hexagonal TaLiO2 (P63/mmc, hexagonal) by r2SCAN+rVV10 => magnetic moment per atom 0.0 Bohr magnetons per atom
monoclinic Cd2HgSe3 (Cc, monoclinic) by DFT-r2SCAN => magnetic moment per atom 0.0 Bohr magnetons per atom